DFT results

Tc₄Al₁₁ intermetallic (P-1, No. 2) by r2SCAN meta-GGA → volume 14.9 Å³ per atom
TiNb₃O₆ (titanium niobium oxide) (R-3, No. 148), (10-11) surface plane by r2SCAN meta-GGA → ionization potential 4.63 eV